When a vacancy of Ge next to interstitial F in diamond-cubic Ge in Fd-3m (at the measured lattice, charge +1, atom: Ge with 1 F at 1.84 Å and 3 Ge at 2.42 to 2.46 Å, 1.8 Å from the defect) is calculated with DFT (r2SCAN), the ground-state Bader charge of Ge is 0.52 e and the change in Ge Bader charge relative to the perfect crystal is 0.52 e.
We ran r2SCAN+rVV10 on one NH3 molecule in porous carbon-doped oxide (SiCOH) with a methyl-to-silicon ratio of 2:3 (Si27C18O45H54 supercell) (lowest-energy site in one cell, centered 2.71 Å from the nearest atom of the pristine glass, shortest H–H contact 2.30 Å) (remark: not checked against measurements; the glass is a bond-switching model) and found that its insertion energy (from the gas phase, negative when bound) is -0.41 eV and its zero-point vibrational energy (ZPVE) correction to the solution energy is 0.05 eV.
When cobalt disilicide in Fm-3m, no. 225 (CaF2 structure, [100] tensile test at a constant negative hydrostatic pressure of magnitude 2 GPa, other stresses relaxed, stress and strain zeroed at that pressure) is calculated with DFT (PBEsol) (remark: not checked against measurements; in r2SCAN an instability sets in before the peak), the ideal strength in tension (first peak of the true stress vs. strain curve) is 39.1 GPa and the critical engineering strain ε_c at peak tensile stress is 55 %.
When the aqueous conversion of [Sn(H2PO4)(H2O)4]⁺ (roughly square pyramidal, singlet, ligand bound by 1 phosphoryl O, protonated at phosphoryl O ×2) to [Sn(H2PO4)(H2O)2]⁺ (trigonal pyramidal, singlet, ligand bound by 1 phosphoryl O, protonated at phosphoryl O ×2) (balanced by liquid water; ligand, in any protonation state: phosphate) is calculated with ωB97M-V/SMD//B3LYP-D4 with no outer waters (remark: not checked against measurements), the standard Gibbs energy change at 25 °C is 9.8 kJ mol⁻¹.
We ran ωB97M-V//ωB97X-D3(BJ) on gaseous SrCp⁻ (anion of: (cyclopentadienyl)strontium) and found that its multiplicity of the most stable spin state is 1.
When the reaction Ru(C2H5)Cp(CO)2* → Ru(C2H5)(CO)2* + (Cp)* on Ru(0001) is calculated with harmonic transition-state theory on RPBE//rev-vdW-DF2 (remark: DFT didn't follow the whole path), the decadic logarithm of the forward rate coefficient in s⁻¹ at 200 °C is 6.8, the decadic logarithm of the forward rate coefficient in s⁻¹ at 300 °C is 7.9, the decadic logarithm of the forward rate coefficient in s⁻¹ at 400 °C is 8.7, the log10 k_b (s⁻¹ per site, unit coverages) at 300 °C is -5.8 and the log₁₀ of the surface reaction probability per collision from the gas phase at 300 °C is -8.7.
When a free-standing HfO2 slab (parent phase: tetragonal P42/nmc, orientation: (100), cation layers: 8) (hkl in the 3.6 × 3.6 × 5.2 Å cell setting, 1 NH3/37 Å² adsorbed on each face) is calculated with LDA on r2SCAN+rVV10 geometries (remark: not checked against measurements; it may have no barrier to the lower form; rough, as the bare film leaves this phase; only metastable), the average adsorption energy E_ads per NH3 molecule, referenced to the clean slab (negative if favourable) is -1.142 eV.
When the reaction Si-CH3 + H2 → Si-H + CH4 of one molecule with one Si-CH3 bond in methylated silica glass (SiCOH) with three Si atoms per methyl group (simulation cell Si30C10O55H30) (minimum encountered when sampling such bonds) is calculated with rev-vdW-DF2 on r2SCAN+rVV10 geometries (remark: barely checked against measurements; the glass is a bond-switching model; probably about 0.2 eV too low, to judge by coupled cluster on molecules), the E_TS (vs. free gas + empty glass) is 2.75 eV.
We ran ωB97X-D3(BJ) on gaseous AlMe2Et (name: ethyldimethylaluminium) and found that its ZPE is 3.692 eV.
When a C atom (in C13H17HfO4; bonded to 3 C and Hf) of the adsorbed product of the step O-Hf(MeCp)2(OMe)* + O3 → O-Hf(MeCp)(OMe)(MeCpO3)* (earlier: Hf(MeCp)2Me(OMe) binds at O-H and loses Me as CH4) on α-cristobalite SiO2(101) surface with 4.9 single silanol groups per nm² (surface coverage 0.61 nm⁻²) is calculated with PBEsol ΔSCF on r2SCAN+rVV10 geometries (remark: not checked against measurements; the product may have lower forms), the core-level C 1s binding-energy shift (relative to C bonded to 3 C and Hf in gaseous Hf(MeCp)2Me(OMe)) is 0.52 eV.
When the I1-type BSF on (0001) in zinc monosulfide in P6_3mc, no. 186 is calculated with DFT (r2SCAN), the normal displacement across the fault (positive for expansion) is -0.009 Å and the electron potential-energy step across the fault, towards the cation face is -0.011 eV.
We ran ωB97M-V//ωB97X-D3(BJ) on the electron-induced cleavage of a free V(SH)2 molecule into neutral V(SH), the SH⁺ fragment ion and 2 outgoing electrons (remark: not checked against measurements) and found that its thermochemical threshold E_th(0 K) is 13.81 eV.